## tetragonal Al₂Cu₂Pd₂TiZr (#115)
DFT-r2SCAN results
density of states within about 0.2 eV of the Fermi energy: 0.440 states/eV per atom

## orthorhombic CuTi₅ (#65)
DFT (LDA) results
density of states within about 0.2 eV of the Fermi energy: 1.537 states/eV per atom

## hexagonal AlGe₃Sr₂ (#187)
DFT-HSE06 results
remark: doubtful
density of states within about 0.2 eV of the Fermi energy: 0.401 states/eV per atom

## tetragonal AsMn₃Te₄ (#121)
DFT-r2SCAN results
remark: not the ground state
density of states within about 0.2 eV of the Fermi energy: 0.510 states/eV per atom
spin polarisation near the Fermi level: -99.56 %
largest atomic spin magnetic moment: 4.515 μ_B

## NbMo5PtCu (Pmm2)
optB88-vdW results
density of states within about 0.2 eV of the Fermi energy: 1.080 states/eV per atom

## trigonal N₄NbVZr₂ (#156)
DFT-HSE06 results
remark: doubtful: the average over energy may be far from the value at the Fermi level itself, and can even change the other way
density of states within about 0.2 eV of the Fermi energy: 0.232 states/eV per atom

## NiAs-type NbS (#194)
rMS-RPBEl results
density of states within about 0.2 eV of the Fermi energy: 0.650 states/eV per atom
average Fermi velocity: 5.672 10⁵ m/s

## ZrTiAu (Imma), on the lattice of ZrTiIr
DFT-r2SCAN results
density of states within about 0.2 eV of the Fermi energy: 1.261 states/eV per atom
directionally averaged bare plasma frequency: 3.474 eV
ρ0λ averaged over transport directions: 11.02 10⁻¹⁶ Ω m²

## NiAs-type AlAs
DFT (LDA) results
density of states within about 0.2 eV of the Fermi energy: 0.203 states/eV per atom
average Fermi velocity: 6.686 10⁵ m/s

## tetragonal AsBaGeRh₂ (#107), biaxially strained by +3% in the (001) plane
r2SCAN+SOC results
density of states within about 0.2 eV of the Fermi energy: 0.580 states/eV per atom
strain energy Es: 17.37 meV per atom
mean in-plane normal stress in the tension-positive convention: 3.761 GPa

## rhombohedral As₂Ga₅N₃ (#160), same cell size and shape as Ga₅N₃P₂
DFT-PBEsol results
density of states within about 0.2 eV of the Fermi energy: 0.112 states/eV per atom

## La4Cu3Ge (Pmm2), +2.4% biaxial strain in the (001) plane
DFT (LDA) results
density of states within about 0.2 eV of the Fermi energy: 1.116 states/eV per atom